Calculated properties

(3 1 1)-oriented cubic CdV2O4 surface (Fd-3m, no. 227) by DFT (r2SCAN) -> r²SCAN adsorption energy of COOH -2.51 eV, r²SCAN adsorption energy of HCOO -3.77 eV, COOH adsorption energy minus HCOO adsorption energy with the r2SCAN meta-GGA functional 1.256 eV
hexagonal Rb2Au12Sn7 (P-6, no. 174), slab: large by DFT (r2SCAN) -> r²SCAN adsorption energy of COOH -1.13 eV, COOH adsorption energy minus HCOO adsorption energy with the r2SCAN meta-GGA functional 0.977 eV
(0001)-oriented rhombohedral Ni2O3 surface (R-3c, no. 167), slab: large by DFT (r2SCAN) -> r²SCAN adsorption energy of COOH -1.16 eV, r²SCAN adsorption energy of HCOO -0.09 eV, COOH adsorption energy minus HCOO adsorption energy with the r2SCAN meta-GGA functional -1.072 eV
DyNi2P2 (I4/mmm), (110) surface by DFT (r2SCAN) -> r²SCAN adsorption energy of COOH -2.03 eV, r²SCAN adsorption energy of HCOO -2.67 eV, COOH adsorption energy minus HCOO adsorption energy with the r2SCAN meta-GGA functional 0.64 eV
Hf2Mn3Ni (R-3m), (11-23) surface by DFT (r2SCAN) -> r²SCAN adsorption energy of COOH -2.72 eV, r²SCAN adsorption energy of HCOO -4.00 eV, COOH adsorption energy minus HCOO adsorption energy with the r2SCAN meta-GGA functional 1.281 eV